{"formula": "α-cristobalite SiO2(101) with 4.9 single silanols per nm²", "case": "reaction O-Zr(NMe2)3* + N2H4 → O-Zr(NMe2)2(NHNH2)* + HNMe2 (co-reactant's ligand exchange; following O-H* + Zr(NMe2)4 → O-Zr(NMe2)3* + HNMe2; the grafted Zr is bonded to one O and one OH of the surface), 1.63 nm² cell", "xc": "transition-state theory on HSE06-D3(BJ)//r2SCAN+rVV10 with a ωB97M-V cluster correction", "remark": "r2SCAN+rVV10 missed its lab check on barriers; a barrierless path may exist; the starting surface has a lower form", "log10 k for the surface reaction of the adsorbed reactant (k in s⁻¹, 100 °C)": 2.8, "log10 k for the surface reaction of the adsorbed reactant (k in s⁻¹, 200 °C)": 5.0, "log10 k for the surface reaction of the adsorbed reactant (k in s⁻¹, 300 °C)": 6.4, "log10 k for the surface reaction of the adsorbed reactant (k in s⁻¹, 400 °C)": 7.4}
{"formula": "β-Si3N4(0001) with 6.0 NH2 and 6.0 NH per nm²", "case": "reaction N-H* + GeH4 → N-GeH3* + H2 (first ligand exchange), 1.50 nm² cell", "xc": "transition-state theory on HSE06-D3(BJ)//r2SCAN+rVV10 with a ωB97M-V cluster correction", "remark": "r2SCAN+rVV10 missed its lab check on barriers", "log10 k for the surface reaction of the adsorbed reactant (k in s⁻¹, 300 °C)": -5.3, "log10 k for the surface reaction of the adsorbed reactant (k in s⁻¹, 400 °C)": -2.9}
{"formula": "otherwise passivated Si(001)-(2×1):Cl surface", "case": "reaction I* + H* → HI(g) (recombinative desorption) at the two atoms of one dimer (Ge-I and Ge-H), lateral cell size 2.36 nm²", "xc": "transition-state theory on rev-vdW-DF2//r2SCAN+rVV10", "remark": "r2SCAN+rVV10 missed its lab check on barriers; the products lie above the transition state", "log₁₀ k at 400 °C (barrier crossing, k in s⁻¹)": 2.9, "log₁₀ k at 600 °C (barrier crossing, k in s⁻¹)": 5.3, "log₁₀ k at 800 °C (barrier crossing, k in s⁻¹)": 6.8, "log₁₀ k at 1000 °C (barrier crossing, k in s⁻¹)": 7.9}
{"formula": "Si(111) surface with H termination", "case": "reaction Si(SiH3)4(g) + H* → Si(SiH3)3* + SiH4(g) (exchange with a surface group; the two bonds swap partners) at a surface Si atom, lateral cell area of 1.15 nm²", "xc": "transition-state theory on r2SCAN+rVV10", "remark": "not checked against measurements", "log10 k (s⁻¹) for barrier crossing from the adsorbed state, 400 °C": -7.9, "log10 k (s⁻¹) for barrier crossing from the adsorbed state, 600 °C": -3.2, "log10 k (s⁻¹) for barrier crossing from the adsorbed state, 800 °C": -0.2}